First-principles data

CdIn2GeAs4 (I-42m) was studied in HSE06+SOC, where its 300 K intrinsic carrier concentration equals 1.9e+14 cm⁻³, its 600 K intrinsic carrier concentration equals 5.3e+16 cm⁻³ and its 900 K intrinsic carrier concentration equals 4.9e+17 cm⁻³.

Within r2SCAN+SOC, tetragonal ThPSe (P4/nmm) (remark: The undoped crystal's own electrons and holes change the coefficient by 10 μV/K or more up to 10²⁰ per cm³ at 300 K, up to 10²¹ at 600 K and up to 10²¹ at 900 K, and the second set's often at heavier doping and lower temperature too. Those values hang on the overlap, and on giving electrons and holes the same relaxation time. r2SCAN can close a real gap) is found to have a 300 K intrinsic carrier concentration of 3.2e+21 cm⁻³, a 600 K intrinsic carrier concentration of 3.2e+21 cm⁻³ and a 900 K intrinsic carrier concentration of 3.3e+21 cm⁻³.

cubic Ba2AuSb (Fm-3m) was studied in r2SCAN+SOC (remark: The undoped crystal's own electrons and holes change the coefficient by 10 μV/K or more up to 10¹⁹ per cm³ at 900 K, and the second set's often at heavier doping and lower temperature too. Those values hang on the gap, and on giving electrons and holes the same relaxation time. r2SCAN usually makes a gap too narrow. HSE06 gives these bands a gap of 0.90 eV), where its 600 K intrinsic carrier concentration equals 3.4e+16 cm⁻³ and its 900 K intrinsic carrier concentration equals 1.1e+18 cm⁻³.

orthorhombic LaPS (Pnma) was studied in r2SCAN+SOC (remark: The undoped crystal's own electrons and holes change the coefficient by 10 μV/K or more up to 10¹⁹ per cm³ at 600 K and up to 10²⁰ at 900 K, and the second set's often at heavier doping and lower temperature too. Those values, of which some even have their sign reversed, hang on the gap, and on giving electrons and holes the same relaxation time. r2SCAN usually makes a gap too narrow. HSE06 gives these bands a gap of 0.73 eV), where its 300 K intrinsic carrier concentration equals 2.7e+15 cm⁻³, its 600 K intrinsic carrier concentration equals 7.8e+17 cm⁻³ and its 900 K intrinsic carrier concentration equals 6.6e+18 cm⁻³.

Within r2SCAN+SOC, tetragonal Ba3Hf2Se7 (I4/mmm) (remark: The undoped crystal's own electrons and holes change the coefficient by 10 μV/K or more up to 10¹⁸ per cm³ at 600 K and up to 10¹⁹ at 900 K, and the second set's often at heavier doping and lower temperature too. Those values, of which some even have their sign reversed, hang on the gap, and on giving electrons and holes the same relaxation time. r2SCAN usually makes a gap too narrow. HSE06 gives these bands a gap of 0.94 eV) is found to have a 300 K intrinsic carrier concentration of 1.6e+14 cm⁻³, a 600 K intrinsic carrier concentration of 2e+17 cm⁻³ and a 900 K intrinsic carrier concentration of 2.9e+18 cm⁻³.

Within r2SCAN+SOC, rock-salt germanium selenide (Fm-3m) (remark: The undoped crystal's own electrons and holes change the coefficient by 10 μV/K or more up to 10¹⁸ per cm³ at 300 K, up to 10¹⁹ at 600 K and up to 10¹⁹ at 900 K, and the second set's often at heavier doping and lower temperature too. Those values hang on the gap, and on giving electrons and holes the same relaxation time. r2SCAN usually makes a gap too narrow. HSE06 gives these bands a gap of 0.14 eV) is found to have a 300 K intrinsic carrier concentration of 1e+18 cm⁻³, a 600 K intrinsic carrier concentration of 5.7e+18 cm⁻³ and a 900 K intrinsic carrier concentration of 1.7e+19 cm⁻³.

Within r2SCAN+SOC, monoclinic diindium pentatelluride (In2Te5) (C2/m) (remark: The undoped crystal's own electrons and holes change the coefficient by 10 μV/K or more up to 10¹⁹ per cm³ at 900 K, and the second set's often at heavier doping and lower temperature too. Those values hang on the gap, and on giving electrons and holes the same relaxation time. r2SCAN usually makes a gap too narrow. HSE06 gives these bands a gap of 1.07 eV) is found to have a 600 K intrinsic carrier concentration of 2.2e+16 cm⁻³ and a 900 K intrinsic carrier concentration of 7.1e+17 cm⁻³.

Within r2SCAN+SOC, orthorhombic BaCaMgSbP (Cmc21) (remark: The undoped crystal's own electrons and holes change the coefficient by 10 μV/K or more up to 10¹⁸ per cm³ at 900 K, and the second set's often at heavier doping and lower temperature too. Those values hang on the gap, and on giving electrons and holes the same relaxation time. r2SCAN usually makes a gap too narrow. HSE06 gives these bands a gap of 1.19 eV) is found to have a 600 K intrinsic carrier concentration of 4e+15 cm⁻³ and a 900 K intrinsic carrier concentration of 1.9e+17 cm⁻³.

cubic Ru2HfSi (Fm-3m) was studied in r2SCAN+SOC (remark: The undoped crystal's own electrons and holes change the coefficient by 10 μV/K or more up to 10¹⁹ per cm³ at 600 K and up to 10¹⁹ at 900 K, and the second set's often at heavier doping and lower temperature too. Those values hang on the gap, and on giving electrons and holes the same relaxation time. HSE06 gives these bands a gap of 0.80 eV), where its 300 K intrinsic carrier concentration equals 8.5e+16 cm⁻³, its 600 K intrinsic carrier concentration equals 4.4e+18 cm⁻³ and its 900 K intrinsic carrier concentration equals 2.2e+19 cm⁻³.

rhombohedral InGeTe3 (R-3) was studied in r2SCAN+SOC (remark: The undoped crystal's own electrons and holes change the coefficient by 10 μV/K or more up to 10¹⁹ per cm³ at 900 K, and the second set's often at heavier doping and lower temperature too. Those values hang on the gap, and on giving electrons and holes the same relaxation time. r2SCAN usually makes a gap too narrow. HSE06 gives these bands a gap of 0.95 eV), where its 600 K intrinsic carrier concentration equals 5.2e+16 cm⁻³ and its 900 K intrinsic carrier concentration equals 1.6e+18 cm⁻³.

cubic CsPbCl3 (Pm-3m) was studied in HSE06+SOC, where its 900 K intrinsic carrier concentration equals 1.8e+15 cm⁻³.

Within r2SCAN+SOC, orthorhombic BaSn2O3 (Imma) (remark: The undoped crystal's own electrons and holes change the coefficient by 10 μV/K or more up to 10¹⁸ per cm³ at 900 K, and the second set's often at heavier doping and lower temperature too. Those values hang on the gap, and on giving electrons and holes the same relaxation time. r2SCAN usually makes a gap too narrow. HSE06 gives these bands a gap of 1.28 eV) is found to have a 600 K intrinsic carrier concentration of 7.7e+15 cm⁻³ and a 900 K intrinsic carrier concentration of 3e+17 cm⁻³.

orthorhombic Hg2ZnO3 (Cmc21) was studied in HSE06+SOC, where its 300 K intrinsic carrier concentration equals 1.5e+18 cm⁻³, its 600 K intrinsic carrier concentration equals 8.1e+18 cm⁻³ and its 900 K intrinsic carrier concentration equals 1.9e+19 cm⁻³.

Within HSE06+SOC, orthorhombic In4SeS3 (Pmn21) is found to have a 900 K intrinsic carrier concentration of 1.5e+16 cm⁻³.

monoclinic AgCuZrTe3 (C2/m) was studied in HSE06+SOC, where its 300 K intrinsic carrier concentration equals 6.4e+14 cm⁻³, its 600 K intrinsic carrier concentration equals 3.5e+17 cm⁻³ and its 900 K intrinsic carrier concentration equals 3.9e+18 cm⁻³.

Within r2SCAN+SOC, monoclinic Au2B2SeS3 (C2) is found to have a 900 K intrinsic carrier concentration of 3.2e+15 cm⁻³.

Within HSE06+SOC, orthorhombic Y2Se2S (Cmcm) is found to have a 600 K intrinsic carrier concentration of 1.5e+14 cm⁻³ and a 900 K intrinsic carrier concentration of 1.8e+16 cm⁻³.

chalcopyrite zinc tin phosphide (I-42d) was studied in r2SCAN+SOC, where its 900 K intrinsic carrier concentration equals 2.1e+16 cm⁻³.

monoclinic Ru2SeS3 (P21) was studied in HSE06+SOC, where its 900 K intrinsic carrier concentration equals 2.1e+16 cm⁻³.

LiAg3O2 (Ibam) was studied in HSE06+SOC, where its 900 K intrinsic carrier concentration equals 1.6e+15 cm⁻³.

Within r2SCAN+SOC, cubic Y3GaC (Pm-3m) (remark: The undoped crystal's own electrons and holes change the coefficient by 10 μV/K or more up to 10²⁰ per cm³ at 300 K, up to 10²⁰ at 600 K and up to 10²¹ at 900 K, and the second set's often at heavier doping and lower temperature too. Those values, of which some even have their sign reversed, hang on the overlap, and on giving electrons and holes the same relaxation time. r2SCAN can close a real gap. HSE06 gives these bands no gap) is found to have a 300 K intrinsic carrier concentration of 6.4e+19 cm⁻³, a 600 K intrinsic carrier concentration of 1.3e+20 cm⁻³ and a 900 K intrinsic carrier concentration of 2.5e+20 cm⁻³.

Within HSE06+SOC, tetragonal Pt5AlP (P4/mmm) is found to have a 300 K intrinsic carrier concentration of 1.2e+21 cm⁻³, a 600 K intrinsic carrier concentration of 1.2e+21 cm⁻³ and a 900 K intrinsic carrier concentration of 1.3e+21 cm⁻³.

Within r2SCAN+SOC, trigonal Hg4CdS5 (P3m1) (remark: The undoped crystal's own electrons and holes change the coefficient by 10 μV/K or more up to 10¹⁹ per cm³ at 300 K, up to 10²⁰ at 600 K and up to 10²⁰ at 900 K, and the second set's often at heavier doping and lower temperature too. Those values, of which some even have their sign reversed, hang on the gap, and on giving electrons and holes the same relaxation time. r2SCAN usually makes a gap too narrow. HSE06 gives these bands a gap of 0.64 eV) is found to have a 300 K intrinsic carrier concentration of 3.6e+17 cm⁻³, a 600 K intrinsic carrier concentration of 2.5e+18 cm⁻³ and a 900 K intrinsic carrier concentration of 7.1e+18 cm⁻³.

Within r2SCAN+SOC, Ca2N2F (C2/c) (remark: The undoped crystal's own electrons and holes change the coefficient by 10 μV/K or more up to 10²¹ per cm³ at 300 K, up to 10²¹ at 600 K and up to 10²¹ at 900 K, and the second set's often at heavier doping and lower temperature too. Those values, of which some even have their sign reversed, hang on the overlap, and on giving electrons and holes the same relaxation time. r2SCAN can close a real gap. HSE06 gives these bands no gap) is found to have a 300 K intrinsic carrier concentration of 3.1e+21 cm⁻³, a 600 K intrinsic carrier concentration of 3.1e+21 cm⁻³ and a 900 K intrinsic carrier concentration of 3.1e+21 cm⁻³.

PrAsS (Pnma) was studied in DFT-HSE06, where its 300 K intrinsic carrier concentration equals 1.3e+18 cm⁻³, its 600 K intrinsic carrier concentration equals 6.7e+18 cm⁻³ and its 900 K intrinsic carrier concentration equals 1.6e+19 cm⁻³.

monoclinic Hf3Pd4As4 (Pm) was studied in r2SCAN+SOC (remark: The undoped crystal's own electrons and holes change the coefficient by 10 μV/K or more up to 10²⁰ per cm³ at 300 K, up to 10²⁰ at 600 K and up to 10²¹ at 900 K, and the second set's often at heavier doping and lower temperature too. Those values, of which some even have their sign reversed, hang on the overlap, and on giving electrons and holes the same relaxation time. r2SCAN can close a real gap. HSE06 gives these bands no gap), where its 300 K intrinsic carrier concentration equals 1.6e+20 cm⁻³, its 600 K intrinsic carrier concentration equals 2.2e+20 cm⁻³ and its 900 K intrinsic carrier concentration equals 3.2e+20 cm⁻³.

Within r2SCAN+SOC, tetragonal AgPdAuF6 (P42nm) (remark: The undoped crystal's own electrons and holes change the coefficient by 10 μV/K or more up to 10¹⁸ per cm³ at 300 K, up to 10²⁰ at 600 K and up to 10²¹ at 900 K, and the second set's often at heavier doping and lower temperature too. Those values, of which some even have their sign reversed, hang on the gap, and on giving electrons and holes the same relaxation time. r2SCAN usually makes a gap too narrow. HSE06 gives these bands a gap of 1.04 eV; The holes are so heavy that they may hop rather than move in bands, which the calculation assumes) is found to have a 300 K intrinsic carrier concentration of 4.1e+16 cm⁻³, a 600 K intrinsic carrier concentration of 1e+19 cm⁻³ and a 900 K intrinsic carrier concentration of 7.8e+19 cm⁻³.

Within HSE06+SOC, Na3As-type rubidium antimonide is found to have a 600 K intrinsic carrier concentration of 3.1e+17 cm⁻³ and a 900 K intrinsic carrier concentration of 3.6e+18 cm⁻³.

Within r2SCAN+SOC, hexagonal Ba3ScTe5 (P63/mcm) (remark: The undoped crystal's own electrons and holes change the coefficient by 10 μV/K or more up to 10²⁰ per cm³ at 300 K, up to 10²¹ at 600 K and up to 10²¹ at 900 K, and the second set's often at heavier doping and lower temperature too. Those values, of which some even have their sign reversed, hang on the overlap, and on giving electrons and holes the same relaxation time. r2SCAN can close a real gap. HSE06 gives these bands no gap) is found to have a 300 K intrinsic carrier concentration of 1.5e+21 cm⁻³, a 600 K intrinsic carrier concentration of 1.5e+21 cm⁻³ and a 900 K intrinsic carrier concentration of 1.5e+21 cm⁻³.

trigonal CaBe2As2 (P-3m1) was studied in r2SCAN+SOC (remark: The undoped crystal's own electrons and holes change the coefficient by 10 μV/K or more up to 10¹⁸ per cm³ at 900 K, and the second set's often at heavier doping and lower temperature too. Those values hang on the gap, and on giving electrons and holes the same relaxation time. r2SCAN usually makes a gap too narrow. HSE06 gives these bands a gap of 1.14 eV), where its 600 K intrinsic carrier concentration equals 1.4e+16 cm⁻³ and its 900 K intrinsic carrier concentration equals 4.5e+17 cm⁻³.

Within r2SCAN+SOC, cubic ThRhSb (F-43m) (remark: The undoped crystal's own electrons and holes change the coefficient by 10 μV/K or more up to 10¹⁹ per cm³ at 900 K, and the second set's often at heavier doping and lower temperature too. Those values hang on the gap, and on giving electrons and holes the same relaxation time. HSE06 gives these bands a gap of 1.15 eV) is found to have a 600 K intrinsic carrier concentration of 2.7e+16 cm⁻³ and a 900 K intrinsic carrier concentration of 1.3e+18 cm⁻³.

tetragonal ThGeS (I4/mmm) was studied in r2SCAN+SOC (remark: The undoped crystal's own electrons and holes change the coefficient by 10 μV/K or more up to 10²¹ per cm³ at 300 K, up to 10²¹ at 600 K and up to 10²¹ at 900 K, and the second set's often at heavier doping and lower temperature too. Those values hang on the overlap, and on giving electrons and holes the same relaxation time. r2SCAN can close a real gap. HSE06 gives these bands no gap), where its 300 K intrinsic carrier concentration equals 8.9e+20 cm⁻³, its 600 K intrinsic carrier concentration equals 9.1e+20 cm⁻³ and its 900 K intrinsic carrier concentration equals 9.8e+20 cm⁻³.